GeSe in P63/mmc | LDA | computed energy band gap: 0.0 eV [expt.: GeSe (orthorhombic, Pnma): band gap = 1.16 eV]
BaMnAl3 in Pm-3m, K substituting for Ba, 1 in 8 | r2SCAN | unit-cell parameter a: 4.751 Å | ⟨dNN⟩ (dopant site, 12-fold coordination): 3.292 Å | lattice volume change on a per-atom basis: -0.369 %
Sc6IrAg5 in Immm, neutral Ag vacancy (site 2 of 3), 24-atom cell, from the pure elements | r2SCAN | E_form: 1.1 eV
tetragonal Sn₆Ge₂Te₃Se₅ in I4/mmm, #139 | SG4 | computed energy band gap: 0.0 eV
BaIn2Ga in Amm2 | HSE06 (remark: doubtful: it includes the strain energy of another functional's geometry) | E_f: -0.4 eV atom⁻¹
YPd6Cu6 in C2/m, In substituting for Pd (site 3 of 3), 1 in 12 | r2SCAN | unit-cell parameter a: 9.884 Å | b: 8.819 Å | cell length c: 4.981 Å | ⟨dNN⟩ (dopant site, 14-fold coordination): 2.885 Å | lattice volume change on a per-atom basis: 1.560 %
(001)-oriented tetragonal Na₄UO₅ surface in I4/m, #87, 9.2 Å film | PBEsol | electron affinity: 2.1 eV
tetragonal TaMo₃ in P4/mmm, #123, vanadium-on-molybdenum substitution (site 1 of 4), 1 in 24 | PBEsol | substitution energy E_sub: 0.3 eV
Ca4RhAu3 in R-3m, neutral Rh-on-Au antisite (14-fold site), 32-atom cell | mTASK | DOS within ~0.4 eV of EF: 0.384 states/eV per atom
(11-20)-oriented trigonal MnPbTeO₆ surface in P312, #149, 7.7 Å film | r2SCAN (remark: not the ground state) | maximum site-projected spin moment: 2.608 Bohr magnetons
orthorhombic V₅InBC in Imm2, #44 | MACE-MPA-0 (machine-learned potential) | V/N: 12 Å³ per atom
(100)-oriented orthorhombic ordered Zr₀.₇₅Ti₀.₂₅O₂ surface in Cmmm, #65, 10.1 Å film | SG4 | ionisation energy: 6.9 eV
Mg5Rh6Bi, (010) film, about 13 Å thick ({110} on the underlying cubic axes), with Li for the outermost Mg | PBEsol | vacuum work function: 4.2 eV
3R β-CuCNS in R3m, #160, point defect Sn_Cu, 1 in 8 | r²SCAN+rVV10 | total spin magnetic moment of the cell: 1 Bohr magnetons
rhombohedral NbS₂H in R3m, #160, sheet, 3 layers | LDA (remark: doubtful) | ionisation energy: 6.0 eV
(110)-oriented tetragonal MnAgAl₂ surface in P4/mmm, #123, 5.9 Å film | HSE06 | total magnetic moment per atom: 0.9 μ_B/atom
trigonal Nb₄WC₂N₃ in P3m1, #156, point defect Si_C (site 2 of 2), 25% Si | HISS | DOS within ~0.4 eV of EF: 0.212 states/eV per atom
trigonal Ti₂AgCu₃ in P3m1, #156, point defect Pd_Ag, 1 in 9 | optPBE-vdW | DOS within ~0.4 eV of EF: 0.767 states/eV per atom
Sr8MgIn2 in Immm | optB88-vdW (remark: doubtful: it includes the strain energy of another functional's geometry) | E_f: -0.2 eV atom⁻¹
orthorhombic Ti₅Ge in Cmmm, #65 | HISS | computed energy band gap: 0.0 eV
(0001)-oriented rhombohedral La₂Pd₆P surface in R-3m, #166, 11.3 Å film | r²SCAN+SOC | vacuum work function: 4.1 eV
orthorhombic Sc₆Cu₅Zn in Cmmm, #65, point defect W_Sc (next to 7 Cu, 6 Sc and 1 Zn), 1 in 18 | SOGGA (remark: doubtful: it includes the strain energy of another functional's geometry) | substitution energy E_sub: 2.2 eV
tetragonal Ca₂Cu₄GaSi₃ in P-4m2, #115, point defect Vac_Ca×, 30-atom cell | r2SCAN | DOS within ~0.4 eV of EF: 0.401 states/eV per atom
monoclinic CdSn₃At₈ in Pm, #6 | r²SCAN+rVV10 | bulk modulus B0: 16 GPa
SrPdAuSn2 in P4/nmm | r2SCAN | E_f: -0.7 eV atom⁻¹
VGa3 in I4/mmm, (100) surface, 3.7 Å film | WC | vacuum work function: 4.5 eV
tetragonal MnNiZn₆ in P4/mmm, #123 | PBEsol | DOS within ~0.4 eV of EF: 0.394 states/eV per atom | spin polarization near the Fermi level: -9.97 % | maximum site-projected spin moment: 2.925 Bohr magnetons
MgMnF4 in P21/c | r2SCAN | maximum site-projected spin moment: 4.399 Bohr magnetons
FeCo3Ge in Cmcm | HSE06 | total magnetic moment per atom: 1.6 μ_B/atom
BaMoF6, (11-20) film, about 11 Å thick (on the ordered crystal's own axes) | HISS | computed energy band gap: 2.0 eV
BaLaCo2O5 in P4/mmm | BEEF-vdW | total magnetic moment per atom: 0.6 μ_B/atom
Ca2Rh2Sb in C2/c, (010) surface, 11.3 Å film | HSE06 | vacuum work function: 3.4 eV